Computed values

| Formula | Symmetry | Case | Functional | Remark | Result |
|---|---|---|---|---|---|
| Bi2Si3O8Br | P1 | far pair | BEEF-vdW | doubtful: it includes the strain energy of another functional's geometry | E_int of the pair (< 0 for attraction) -4.347 eV |
| wurtzite-derived BeSiN2 | - | Ge dopant on a Be site (Ge_Be), substituted fraction x = 1/8 | GW (G0W0@r²SCAN) | doubtful | theoretical widest band gap in the vicinity of the Fermi level 2.775 eV |
| BaSrLa2CoTe2O12 | R3 | - | r2SCAN meta-GGA | - | me* 4.59 m_0 |
| LaTlSSe | R3m | (11-20) face, film 4.3 angstroms in thickness | rMS-RPBEl | - | VBM depth below vacuum 4.82 eV |